First-principles data

[PBEsol on HSE06+D3(BJ) geometries] amorphous HfO2 on monolayer WSe2, Se vacancy with added 2 F (charge -2; 1.2 Å into the monolayer WSe2 from the interface; nearest its centre are F at 1.1 Å, F at 1.4 Å and W at 2.7 Å) in a stack (remark: atoms' shifts narrowly missed their lab check; one small model of the interface): defect-induced initial-state W 4f CLS of a single atom at 2.7 Å from the centre of the defect = -0.21 eV, defect-induced initial-state Hf 4f CLS of a single atom at 2.9 Å from the centre of the defect = -0.71 eV, initial-state W 4f core-electron binding energy shift (ΔCEBE) induced by the defect on one atom lying 3.0 Å from its centre, the lower in value of 2 classes at that radius = -1.11 eV, initial-state W 4f BE shift due to the defect for the atom with the higher of 2 distinct values 3.0 Å from its center = -0.19 eV, initial-state Se 3d core-electron binding energy shift (ΔCEBE) induced by the defect on one atom lying 3.1 Å from its centre, the lower in value of 2 classes at that radius = -0.57 eV, initial-state Se 3d BE shift due to the defect for the atom with the higher of 2 distinct values 3.1 Å from its center = -0.46 eV